gas-phase reaction AlMe2(NHEt) → AlMe2 + NHEt; r²SCAN-D4//PBE0-D3(BJ) (remark: not checked against measurements); bond dissociation enthalpy at 298 K 398.1 kJ/mol
breakup of the loosely bound anionic complex CHFBrI⁻ into free H⁻ and neutral CFBrI in vacuum; ωB97M-V//ωB97X-D3(BJ) (remark: not checked against measurements); dissociation energy at 0 K 4.61 eV
gas-phase reaction AlHMe2 + NH3 → AlMe2(NH2) + H2; CCSD(T)//PBE0-D3(BJ) (remark: not checked against measurements); reaction enthalpy at 298 K -90.8 kJ/mol
amorphous In-Ga-Zn-O (In:Ga:Zn = 1:3:2), O atom (bonded to 2 In and 2 Ga; 3.56 Å from the defect) at an O vacancy holding one H (charge +1; as H on metal; the missing O was bonded to 2 In, 1 Ga and 1 Zn; nearest metals In at 2.1 Å, In at 2.2 Å, Ga at 2.2 Å, Zn at 2.6 Å and Zn at 3.6 Å); r²SCAN (remark: not checked against measurements; a learned potential made the glass; without the cell's charged background, about 0.2 eV higher per unit of positive charge; with the core hole its sign may differ); initial-state O 1s binding-energy shift (relative to its element's mean in the defect-free film) 0.53 eV; initial-state O 1s binding-energy shift (relative to the same atom without the defect) 0.12 eV
(130) twin interface in C54-phase TiSi2, with a the shortest axis and c the longest; PBEsol + Landauer transport (remark: the same calculation in r2SCAN missed its lab check on pure metals' clean boundaries); specific resistance 2.02 fΩ m²; mean electron reflection probability 55.7 %; Landauer conductance per area 0.2762 ×10¹⁵ S/m²
gaseous allyl, name: allyl radical; ωB97M-V without VV10//ωB97X-D3(BJ); dipole moment 0.05 D
indium gallium zinc oxide (P2/m), Al_Ga-O_i pair, Ga and Zn ordered in rows, charge -2, atom: Ga with 5 O at 1.87 to 1.97 Å, 1.9 Å from the defect; HSE06 ΔSCF on r²SCAN geometries (remark: such values missed their lab check, which had only other elements); core-level Ga 2p binding-energy shift (relative to the perfect crystal) -1.10 eV
amorphous TiO2 film surface with an areal OH density of 4.1/nm², reaction O-H* + Ru(EtCp)2 → O-Ru(EtCp)* + EtCpH (Ru(EtCp)2 = bis(ethylcyclopentadienyl)ruthenium) at a full inhibitor layer of aniline (bound by aniline + OH* → C6H6N* + H2O; 2.7 per nm²), less one molecule per cell,, 1.46 nm² cell; rev-vdW-DF2//r²SCAN+rVV10 (remark: not checked against measurements; an unconfirmed saddle; one patch of a glass that a learned potential made); transition-state energy (relative to the separated reactants) 0.94 eV; activation barrier (from the adsorbed state) 1.94 eV; shift of the transition-state energy by the inhibitor (inhibited less uninhibited surface, each at its best site) 0.48 eV
amorphous oxide of Ga and Zn in the atomic ratio 2:1, O atom (bonded to 3 Ga; 3.52 Å from the defect) at an O vacancy holding one H (charge -1; as H on metal; the missing O was bonded to 2 Ga and 1 Zn; nearest metals Ga at 1.3 Å, Ga at 2.0 Å, Zn at 2.1 Å, Ga at 3.1 Å and Ga at 3.3 Å); LAK on r²SCAN geometries (remark: such values missed their lab check; a learned potential made the glass; metals trap two of the electrons, and in HSE06 such forms are almost never as stable as charge +1); quadrupole coupling C_Q of ¹⁷O 4.96 MHz
short-circuited TiB2(0001)/Hf0.5Zr0.5O2(001)/TiB2(0001) capacitor with a polar Pca2_1 film and Ti-terminated electrodes, 8 cation planes thick, ordered alloy, AlB2-type TiB2 strained to fit the film, abrupt single-domain model, polarization counted from cubic fluorite, planes counted from the interface that the polarization points away from; r²SCAN+rVV10 (remark: not checked against measurements); mean cation Bader charge in cation plane 1 2.21 e; mean cation Bader charge in cation plane 2 2.67 e; mean cation Bader charge in cation plane 3 2.67 e; mean cation Bader charge in cation plane 4 2.67 e; mean cation Bader charge in cation plane 5 2.67 e; mean cation Bader charge in cation plane 6 2.65 e
elemental silicon, Li_Si center, in the growth that favours it most, with chemical potentials relative to the elements of -0.42 eV for Li and 0 eV for Si; r²SCAN with HSE06 band edges (remark: an unsure finite-size correction; not checked against measurements); formation energy with Fermi level at valence band top (charge -3) 7.07 eV
amorphous oxide of Ga and Zn in the atomic ratio 1:5, O atom (neighbours Ga at 1.85 Å (which has 4 O), Ga at 1.89 Å (4 O), Ga at 1.97 Å (3 O); 3.5 Å from the defect) at an O vacancy holding one H (charge 0; as H on metal; the missing O was bonded to 1 Ga and 3 Zn; nearest metals Ga at 1.6 Å, Zn at 2.0 Å, Zn at 2.1 Å, Zn at 2.8 Å and Ga at 3.2 Å); HSE06 on r²SCAN geometries (remark: not checked against measurements; a learned potential made the glass; this form is never the stable one in HSE06); isotropic ¹⁷O hyperfine coupling -53.8 MHz; principal ¹⁷O hyperfine value (smallest in size) -46.8 MHz; principal ¹⁷O hyperfine value (middle in size) -47.0 MHz; principal ¹⁷O hyperfine value (largest in size) -67.5 MHz
decomposition of adsorbed Al(CH3)3Br to adsorbed Al(CH3)2Br and adsorbed CH3 on the Mo(321) surface; r²SCAN+rVV10//rev-vdW-DF2 (remark: the same calculation in rev-vdW-DF2 missed its lab check; the saddle is mainly another motion than the bond's breaking); activation barrier from the adsorbed reactant 0.20 eV
amorphous Si3N4 with 4.3 NH2 and 4.3 NH per nm², reaction NH2* + triazole → C2H2N3* + NH3 (triazole = 1,2,4-triazole), 1.16 nm² cell; ωB97M-V//r²SCAN+rVV10 (remark: r2SCAN+rVV10 missed its lab check on barriers; a lower path may exist; its edge-sharing tetrahedra may be unusually reactive; one patch of a glass that a learned potential made; the slab has a lower form); activation barrier (from the adsorbed state) 1.42 eV; transition-state energy (relative to the separated reactants) 0.31 eV
polar orthorhombic HfO2 doped with 6.25% Al (cation-site basis) with both compensating (1.56%) and uncompensated (1.56%) vacancies on the O sites, stress-free, one quasi-random Hf30Al2O62 cell, uniform polarization reversal with oxygen crossing the cation planes, through Pbcm; r²SCAN+rVV10 (remark: not checked against measurements); switching barrier 159.3 meV per formula unit; energy of the reversed state relative to the start, with the dopants left in place 36.7 meV per formula unit; spontaneous polarization (half the charge switched along c) 71.1 μC/cm²
reaction Ni(Me-amd)* → Ni(CH3NC(CH2)NCH3)* + H* on Si-terminated NiSi2(111), Me-amd: N,N'-dimethylacetamidinate; r²SCAN+rVV10//rev-vdW-DF2 (remark: the same calculation in rev-vdW-DF2 missed its lab check); activation barrier from the adsorbed reactant 1.57 eV
electron-impact fragmentation of InF2(OH) gas into the cation InF(OH)⁺ and the atomic anion F⁻; B2GP-PLYP-D3(BJ)//ωB97X-D3(BJ) (remark: not checked against measurements); thermochemical threshold energy at 0 K 9.40 eV
cubic rocksalt (B1) GaN with magnesium and zirconium substituting 4.17% and 4.17% of the cations, respectively, stress-free, one quasi-random Ga44Mg2Zr2N48 cell; HSE06 on r²SCAN+rVV10 geometries (remark: this method missed its lab check); calculated band gap (counting any defect levels) 2.0 eV
clean (100) surface of TiN, reaction [C2H3O2]* + Mo(C6H6)2 → [C2H3O2]Mo(C6H6)* + C6H6 at a full inhibitor layer of acetic acid (bound by AcOH → C2H3O2* + ½ H2; 5.6 per nm²), 1.78 nm² cell, gas at 10 Pa; transition-state theory on rev-vdW-DF2//r²SCAN+rVV10 (remark: not checked against measurements; from a constrained structure, not a true saddle; with estimated vibrations); Arrhenius activation energy of the reaction from the adsorbed state (250 °C) 3.76 eV; log10 of the rate constant of the reaction from the adsorbed state in s⁻¹ (250 °C) -23.5; log10 of the reverse rate constant in s⁻¹ (250 °C) -3.8
Ruddlesden-Popper phase Ba3Ti2O7, (001) film at 0% biaxial strain, space group Fmm2, the ideal Ruddlesden-Popper cell's axes a ≤ b, single domain at 0 K and fixed strain; r²SCAN+rVV10 with PBEsol's Born charges and ε∞ (remark: this method missed its lab check; functionals disagree on how polar it is; the cell is polar, so this may be a frozen ferroelectric's response); lowest principal static permittivity 27.6; middle principal static permittivity 44.2; highest principal static permittivity 72.2
Al(CH3)2Cp adsorbed on Al-terminated θ-CuAl2(001); detailed balance with unit sticking on r²SCAN+rVV10//rev-vdW-DF2 (remark: the same calculation in rev-vdW-DF2 missed its lab check on binding energies); log10 of the desorption rate constant in s⁻¹ (200 °C) 7.0; log10 of the desorption rate constant in s⁻¹ (300 °C) 9.2; log10 of the desorption rate constant in s⁻¹ (400 °C) 10.7
isolated Mo adatom on Co(0001) whose top layer contains Pd at a fraction of 1/4; r²SCAN+rVV10 (remark: not checked against measurements; functionals disagree on its spin; the added element's arrangement is assumed); hopping diffusion barrier in the easiest direction 0.558 eV; barrier for exchange with a surface atom 1.246 eV
vapor-phase conversion of MoF5 and Si2H6 into MoHF4 and SiH3SiH2F by exchange of ligands; ωB97M-V//ωB97X-D3(BJ) (ωB97X-V for some structures); Eckart tunneling factor at the highest transition state (100 °C) 1.1; Eckart tunneling factor at the highest transition state (200 °C) 1; Eckart tunneling factor at the highest transition state (300 °C) 1; Eckart tunneling factor at the highest transition state (400 °C) 1
gaseous SbHF⁺, singlet, cation of: fluorohydridoantimony; ωB97X-D3(BJ); zero-point energy 0.216 eV